- NaHfON (P2/m): r2SCAN+rVV10 magnetic moment 0.0 Bohr magnetons per atom
- CuCoF6 (C2): r2SCAN+U magnetic moment 0.8 Bohr magnetons per atom
- BePt$_{2}$Zr$_{2}$Si (No. 31), spin-paired calculation: DFT (r2SCAN) bulk modulus 184 GPa
- Ti$_{3}$YGdN$_{5}$ (No. 160): DFT (r2SCAN) formation energy from the elements -1.8 eV/atom
- RuLa$_{2}$LiO$_{6}$ (No. 148): DFT (r2SCAN) ρ$_{calc}$ 6.63 g cm⁻³, E$_{hull}$ (compound itself excluded from the hull) 9 meV atom⁻¹, E$_{coh}$ 5.98 eV/atom
- TiHgO$_{3}$ (No. 161): DFT-PBE cell volume per atom 12 Å³/atom
- rock-salt BP: DFT-PBE magnetic moment 0.0 Bohr magnetons per atom
- HgLuNaF$_{6}$ (No. 143): PBE0 magnetic moment 0.0 Bohr magnetons per atom
- Ni$_{2}$MgCu$_{2}$O$_{5}$ (No. 12): DFT (r2SCAN) cell volume per atom 10 Å³/atom
- CrK$_{2}$Br$_{4}$ (No. 64): r2SCAN+rVV10 computed E$_{g}$ 0.5 eV
- BiCsF$_{6}$ (No. 148): hybrid DFT (HSE06) computed minimum direct energy gap 5.69 eV, ρ$_{calc}$ 4.61 g cm⁻³, E$_{hull}$ (compound itself excluded from the hull) -141 meV atom⁻¹
- Mo$_{2}$CeO$_{7}$ (No. 139): r2SCAN+U magnetic moment 0.0 Bohr magnetons per atom
- CoCrGe (No. 189): DFT-PBE ρ$_{calc}$ 7.80 g cm⁻³, E$_{coh}$ 4.37 eV/atom, N(E$_{F}$) 0.86 per eV per atom
- RbNaNiP2 (Cmcm): DFT (r2SCAN) cell volume per atom 22 Å³/atom
- RbBaBi (Pnma): DFT (r2SCAN) cell volume per atom 48 Å³/atom
- BeNa$_{2}$K$_{2}$P$_{2}$ (No. 166): DFT (r2SCAN) formation energy from the elements -0.5 eV/atom
- Sn$_{5}$Ir$_{9}$B$_{4}$ (No. 189): DFT-PBE magnetic moment 0.0 Bohr magnetons per atom
- LuTlTe$_{2}$ (No. 166): r2SCAN+rVV10 ρ$_{calc}$ 7.94 g cm⁻³, E$_{hull}$ (compound itself excluded from the hull) -51 meV atom⁻¹, E$_{coh}$ 4.12 eV/atom; vs experimental value: density = 7.73 g/cm³ (α-NaFeO2 type, X-ray density)
- Al$_{2}$CuLiSe$_{4}$ (No. 7): a fit to the RPA's screening (on r2SCAN's bands) screening wave vector 1.19 Å⁻¹
- Os$_{2}$U (No. 227): DFT-PBE maximum local magnetic moment 1.46 μ_B, net magnetization 0.35 T, magnitude of the spin polarization at the Fermi level 20 %, E(lowest non-FM order) − E(FM) 33 meV per magnetic atom
- ThSi2-type BaGe2 (I41/amd), compare: structure: LDA against the same structure total energy in the local density approximation minus that of the lower structure in the attempt's report -6 meV atom⁻¹
- FeCrB$_{3}$ (No. 63): DFT (r2SCAN) maximum local magnetic moment 1.70 μ_B, net magnetization 0.00 T, magnitude of the spin polarization at the Fermi level 0.0 %, E(lowest non-FM order) − E(FM) -15 meV per magnetic atom
- AlLiS$_{2}$ (No. 92): r2SCAN+rVV10 ρ$_{calc}$ 2.01 g cm⁻³, E$_{hull}$ (compound itself excluded from the hull) 34 meV atom⁻¹, E$_{coh}$ 4.32 eV/atom
- HfGa$_{2}$S$_{4}$ (No. 194): r2SCAN+rVV10 magnetic moment 0.0 Bohr magnetons per atom